Computed values

SCAN+rVV10 run on In5PtY3 [P31m], Hg_In (9-fold site), substituted fraction x = 1/15 (remark: doubtful: it includes the strain energy of another functional's geometry) finished: substitution energy = -0.28 eV
DFT-HSE06 run on PdRh3 [P4/mmm], Ru_Rh (next to 12 Rh), substituted fraction x = 1/24 finished: substitution energy = -0.18 eV
DFT-r2SCAN run on Mn5Si3 [P6_3/mcm], Sn_Si, substituted fraction x = 1/12 (remark: doubtful: the cells may be in different spin or electronic states, so their differences needn't come from the stated change) finished: substitution energy = -7.72 eV
DFT-r2SCAN run on Al5Ni2La [Immm], Zn_Ni, substituted fraction x = 1/8 finished: substitution energy = 1.33 eV
optB88-vdW run on Sc5Hf3N8 [R-3m], As substituting for N (next to 3 Hf and 3 Sc), 1 in 16 (remark: doubtful: it includes the strain energy of another functional's geometry) finished: substitution energy = 5.73 eV
DFT (LDA) run on CuSc2Se4 [I4_1/amd], Br_Se, substituted fraction x = 1/16 (remark: doubtful: it includes the strain energy of another functional's geometry) finished: substitution energy = -1.52 eV
DFT-PBEsol run on Yb2CN2O2 [P-3m1], S_N, substituted fraction x = 1/8 finished: substitution energy = 0.32 eV
PET-OMat-S (machine-learned potential) run on Sn6Ge5Si [P3m1], Al substituting for Ge (site 2 of 5), 1 in 15 finished: substitution energy = -0.02 eV
DFT-PBEsol run on LaAuS2 [Pbcm], P substituting for S (5-fold site), 1 in 16 (remark: doubtful) finished: substitution energy = 2.42 eV
DFT-r2SCAN run on SnAg3La4 [I4/mmm], In_Sn, substituted fraction x = 1/4 finished: substitution energy = 0.57 eV
SG4 run on Mo3B2 [P4/mbm], Mg_Mo (12-fold site), substituted fraction x = 1/18 (remark: doubtful) finished: substitution energy = 0.48 eV
DFT-HSE06 run on Nb3Ta5C2N2 [P3m1], Hf_Nb (site 1 of 3), substituted fraction x = 1/12 (remark: doubtful: it includes the strain energy of another functional's geometry) finished: substitution energy = -0.21 eV
DFT-PBEsol run on anti-ThCr2Si2-type BiLa2O2, Nb_Bi, substituted fraction x = 1/5 finished: substitution energy = 5.07 eV
DFT-HSE06 run on Zn3CdS4 [P-4m2], In_Zn (site 1 of 2), substituted fraction x = 1/12 (remark: doubtful: it includes the strain energy of another functional's geometry) finished: substitution energy = 1.99 eV
vdW-DF-cx run on Li3NaCs2As2 [Pm], Hg_Na, substituted fraction x = 1/4 (remark: doubtful: it includes the strain energy of another functional's geometry) finished: substitution energy = 0.25 eV
WC run on MgMnC2O6 [R-3], Cu substituting for Mn, 1 in 4 (remark: doubtful: it includes the strain energy of another functional's geometry) finished: substitution energy = 2.38 eV